Calculated properties

WC gives LaCu2GeSi (I4mm, #107) a formation energy of -0.61 eV per atom.
PBEsol predicts that CoCN2 (P63/mmc, #194) has a formation energy of 0.21 eV per atom.
LDA predicts that SrZrO3 (R-3, #148) (remark: doubtful: it includes the strain energy of another functional's geometry) has a formation energy of -3.60 eV per atom. When SrZrO3 (Pnma) is measured, the formation enthalpy is -1767.3 kJ/mol (298 K).
r²SCAN predicts that Zr4Rh4Bi3Sb (P-43m, #215) has a formation energy of -0.92 eV per atom.
SevenNet-0 (machine-learned potential) predicts that Fe5Al4Si (P4/mmm) has a formation energy of -0.42 eV per atom.
LDA+SOC predicts that BaCaAg2As2 (P-3m1) has a formation energy of -0.82 eV per atom.
LDA gives ordered Sr0.5Ca0.5NbNO2 (I4mm, #107) (remark: doubtful: it includes the strain energy of another functional's geometry) a formation energy of -2.52 eV per atom.
r²SCAN predicts that Sc2HfN3 (P-3m1, #164) has a formation energy of -2.16 eV per atom.